Simulation summary

Compound; Space group; Method; Worst-axis resistivity scaling figure of merit ρ0 × λ [×10⁻¹⁶ Ω m²]
Sr3Mg3Sn8; Immm; r²SCAN; 27.9
CaPtGe; Imm2; r²SCAN; 66.8